Simulation summary

r2SCAN-L run on chromium cobalt phosphide (CrCoP) (Pnma, orthorhombic), Te atom occupying a P lattice site (Te_P), 1 out of 8 finished: density of states N(E) averaged over approximately EF ± 0.4 eV = 0.848 states/eV per atom, spin polarization near the Fermi level = 42.03 %, M_tot per cell = 17.22 Bohr magnetons, maximum site-projected spin moment = 2.114 Bohr magnetons
GGA-PBEsol run on PdAl3 intermetallic (P21/m, monoclinic), Cd atom occupying an Al lattice site (Cd_Al) (3-fold site), 5.56% Cd doping finished: density of states N(E) averaged over approximately EF ± 0.4 eV = 0.273 states/eV per atom
HSE run on HfNiP (P-6m2), Fe substituting for Ni, 1 in 12 finished: density of states N(E) averaged over approximately EF ± 0.4 eV = 0.349 states/eV per atom
MS2 run on Nb (Im-3m) finished: density of states N(E) averaged over approximately EF ± 0.4 eV = 1.438 states/eV per atom
HSE run on hafnium niobium titanium oxide (HfNb2TiO8) (Pm, monoclinic) finished: density of states N(E) averaged over approximately EF ± 0.4 eV = 0.156 states/eV per atom
BEEF-vdW run on PdSn4 intermetallic (C2/m, monoclinic), Pt atom occupying a Pd lattice site (Pt_Pd), 1 out of 6 finished: density of states N(E) averaged over approximately EF ± 0.4 eV = 0.448 states/eV per atom
LDA run on Pt8GaCu7 intermetallic (P2/m, monoclinic), two solute atoms far from each other finished: density of states N(E) averaged over approximately EF ± 0.4 eV = 0.490 states/eV per atom
PBEsol+SOC run on FeAl5 (I4/mcm) finished: density of states N(E) averaged over approximately EF ± 0.4 eV = 0.606 states/eV per atom
r²SCAN run on copper iron antimonide (CuFeSb) (R-3m, rhombohedral), Li atom occupying a Cu lattice site (Li_Cu) (6-fold site), 1 out of 8 finished: density of states N(E) averaged over approximately EF ± 0.4 eV = 0.585 states/eV per atom, spin polarization near the Fermi level = -36.13 %, M_tot per cell = 18.11 Bohr magnetons, maximum site-projected spin moment = 2.450 Bohr magnetons
HSE run on Ba2CaMg3 intermetallic (P4/mmm, tetragonal), Hf atom occupying a Ca lattice site (Hf_Ca), 1 out of 4 finished: density of states N(E) averaged over approximately EF ± 0.4 eV = 0.789 states/eV per atom
r²SCAN run on MnFePtNi9 (Amm2) finished: density of states N(E) averaged over approximately EF ± 0.4 eV = 0.844 states/eV per atom, spin polarization near the Fermi level = -61.23 %, maximum site-projected spin moment = 3.683 Bohr magnetons, alloy formation enthalpy from the Cmmm parent compounds Fe2PtNi9 and Mn2PtNi9 = -0.481 meV atom⁻¹
LDA run on hafnium vanadium tungsten nitride (HfV2WN2) (P4mm, tetragonal), P atom occupying a N lattice site (P_N) (next to 4 Hf, 1 V and 1 W), 12.5% P doping finished: density of states N(E) averaged over approximately EF ± 0.4 eV = 0.582 states/eV per atom
r²SCAN run on CoTeS2 (R-3m), P substituting for S, 7.14% P (remark: doubtful: the cells may differ in a second way, such as a distortion that only some of them made, so their differences needn't come from the stated change) finished: density of states N(E) averaged over approximately EF ± 0.4 eV = 0.299 states/eV per atom
GGA-PBEsol run on FeIr5 intermetallic (P4/mmm, tetragonal), Al atom occupying a Fe lattice site (Al_Fe), 1 out of 8 finished: density of states N(E) averaged over approximately EF ± 0.4 eV = 0.998 states/eV per atom, spin polarization near the Fermi level = -2.33 %, M_tot per cell = 2.57 Bohr magnetons, maximum site-projected spin moment = 2.195 Bohr magnetons
r²SCAN run on WPd4 intermetallic (I4/m, tetragonal) finished: density of states N(E) averaged over approximately EF ± 0.4 eV = 0.650 states/eV per atom
r2SCAN+D3(BJ)+SOC run on IrAl2 intermetallic (P31m, trigonal) finished: density of states N(E) averaged over approximately EF ± 0.4 eV = 0.236 states/eV per atom